First-principles data

According to r²SCAN+U, Cu2MgO4 (space group I41/amd) has a four-phonon contribution to the total scattering rate of heat-carrying phonons at 300 K (BTE, r2SCAN+U) of 5.8 %.
At the PBEsol, from the optical spectrum level, Nb5N6 (space group P63/mcm) (wavelength: 633, thickness: 10) shows a free-carrier plasma energy of 2.90 eV.
At the r²SCAN with independent particles and HSE06's gap, where absorption reaches 1 per μm level, rhombohedral ordered Hf0.5Ti0.5SnO3 (space group R3, #146) (remark: by direct transitions alone, 0.50 eV above the indirect gap) shows an absorption onset (α = 1 μm⁻¹) of 3.29 eV.
At the r2SCAN level, tetragonal Na3IrB (space group P4/nmm, #129) shows a width of the photon-energy interval showing hyperbolic behaviour of 0.00 eV, a metric chroma (C*) of 16, a CIELAB lightness of 84, an a* (CIE 1976 L*a*b*) of -3, a color coordinate b* of 16 and a plasma energy (minimum over polarisation directions) of 2.80 eV.